Computed values

| Formula | Symmetry | System | Theory | Remark | Result |
|---|---|---|---|---|---|
| wurtz-stannite MnCu2SiSe4(010) slab | - | outermost layer 2 Se, subsurface 2 Cu | r²SCAN | - | E_surf 0.2 J/m2 |
| WTa(100) slab | C2/m, No. 12 | outermost layer WTa, subsurface WTa | r²SCAN | - | half the trace of the surface stress tensor (tensile positive) 2.3 N/m |
| cubic FeF3(100) slab | Pm-3m, No. 221 | outermost layer half a plane of F, subsurface FeF2 | r²SCAN+U | - | μ_loc (topmost Fe atoms) 3.92 μ_B |
| SrGa2S4 | Cccm | (011) surface, ending in 2 S over Ga, from the bulk band edges | HSE | - | CBM depth below vacuum 3.2 eV |
| V2NiO6(110) slab | C2/c, No. 15 | outermost layer O (out of VO2), subsurface VO (out of VO2) and O, from the bulk band edges | HSE | - | VBM depth below vacuum 9.5 eV |
| trirutile-type Ta2MgO6 | - | point defect Ta_{i} | r²SCAN with HSE06 band edges | - | acceptor level (0/−) above Ev 3.98 eV; acceptor level (0/−) below Ec 0.43 eV |
| SnAlCuSe4 | I-4, No. 82 | small electron polaron | r²SCAN+rVV10 | no self-trapped carrier was found | stabilisation energy of the self-trapped state 0.00 eV |
| Lu3B5O12 | Pmna, No. 53 | point defect H_{i}, under the most favorable growth conditions for the defect | r²SCAN with HSE06 band edges | - | formation energy (EF = Eg/2) 1.17 eV |
| Al6C3N2 | R-3m, No. 166 | point defect O_{N}, under the most favorable growth conditions for the defect | r²SCAN with HSE06 band edges | further charges may be stable | formation energy (EF = Eg/2) 0.44 eV |
| Y0.5Pr0.5VO3 | Pnma, No. 62 | chemically disordered alloy | r²SCAN+U | - | E_f -3.2 eV per atom |
| Sc2Se3O10 | P21/c, No. 14 | hole self-trapping | r²SCAN | - | stabilisation energy of the self-trapped state 0.85 eV; level position above the VBM 2.11 eV; structural distortion energy ΔE_dist 1.26 eV; hopping barrier 0.43 eV |
| Au2SrGe2(101) slab | I4/mmm, No. 139 | outermost layer half a plane of Sr, subsurface Au | r²SCAN | - | vertical relaxation of surface strontium (negative towards the centre of the slab) -0.24 Å |
| RbLiHfS3 | Cmcm | interstitial S | HSE | - | double donor level (2+/+) above Ev 0.17 eV; double donor level (2+/+) below Ec 2.34 eV; double acceptor level (−/2−) above Ev 2.45 eV; double acceptor level (−/2−) below Ec 0.06 eV |
| Ru3Mo | P-6m2, No. 187 | paired Mo-on-Ru and Ru-on-Mo antisites, charge: 0 | r²SCAN | - | antisite pair formation energy (nearby sites) -0.90 eV |
| LaPdGa | Pnma | (001) surface, ending in Ga over Pd | r²SCAN | - | vertical relaxation of surface gallium (negative towards the centre of the slab) -0.13 Å |
| Ruddlesden-Popper Ba2ZrO4 | I4/mmm | F on O's site, site 4e at 0 0 0.16, in the growth that favours it most | r²SCAN with HSE06 band edges | further charges may be stable | formation energy (EF = Eg/2) -1.28 eV |